Calculated properties

Formula & Space group & Functional & Result \\
\hline
Mg4LaIn3 intermetallic & P4/mmm, no. 123 & DFT-r2SCAN & bulk modulus 47 GPa \\
Re5Fe3 intermetallic & Cmmm, no. 65 & MACE-MPA-0 (machine-learned potential) & lowest optical phonon at the zone centre (negative if imaginary) 73.34 cm⁻¹ \\
AuGaSe2 (gold gallium selenide) & P-4m2, no. 115 & r²SCAN+D4 & volume 24.3 Å³ per atom \\
YInIr2O7 (yttrium indium iridium oxide) & Imma, no. 74 & SevenNet-l3i5 (machine-learned potential) & formation energy -1.60 eV per atom \\